Computed values

Q: What does r2SCAN give for the (110) surface plane of cubic YPdNiIn (F-43m) (7.0 Å thin film)?
A: The WF is 3.68 eV.

Q: What does HISS give for the (10-11) surface plane of hexagonal Mn3Ge (P6_3/mmc) (9.0 Å thin film) (remark: doubtful)?
A: The WF is 3.65 eV.

Q: What does r2SCAN give for the (010) surface plane of orthorhombic HfZr3NbN5 (Imm2) (9.0 Å thin film)?
A: The WF is 2.24 eV.

Q: What does HSE06 give for the (110) surface plane of cubic NbNiCuAl (F-43m) (10.6 Å thin film)?
A: The WF is 4.64 eV.

Task: estimate the r2SCAN result for the (100) surface plane of tetragonal Ni5Ga2Sb (I4/mmm) (3.7 Å thin film).
Answer: WF 4.52 eV

Task: estimate the WC result for the (100) surface of Ti3InN (C2/m) (4.4 Å film).
Answer: WF 3.57 eV

Q: What does PBEsol give for the (110) surface of MnP-type ZrTe (Pnma) (6.7 Å film) (remark: doubtful: the cells may differ in a second way, such as a distortion that only some of them made, so their differences needn't come from the stated change)?
A: The WF is 3.78 eV.

Task: estimate the AM05 result for the (101) surface plane of tetragonal CrRu5Al4 (P4/mmm) (11.6 Å thin film) (remark: doubtful).
Answer: WF 3.78 eV

Q: What does vdW-DF3-opt2 give for a sheet of orthorhombic Sn2Te3 (Pnma) (2L) (remark: doubtful)?
A: The WF is 4.98 eV.

Task: estimate the r2SCAN result for a (101) film of Zr5Ga3 (film thickness ~7 Å).
Answer: WF 3.72 eV

Q: What does SCAN+rVV10 give for the (010) surface plane of orthorhombic TiCu2 (Cmcm) (6.8 Å thin film)?
A: The WF is 4.56 eV.

Task: estimate the HSE06 result for the (11-20) surface of TaWCN (P-6m2) (4.4 Å film).
Answer: WF 4.35 eV